First-principles data

gaseous [Sr(OtBu)2]2 by PBE0-D3(BJ) => shortest centre–ligand Sr–O bond length 2.187 Å, longest Sr–O distance from central atom to ligand 2.521 Å, q$_{IAO}$ of the central Sr 1.83 e, net atomic charge of the central strontium atom by Bader partitioning 1.64 e, central atom–central atom distance 3.242 Å